DFT results

Ag4ZnAl3 (I4/mmm) by r2SCAN → theoretical band gap 0.00 eV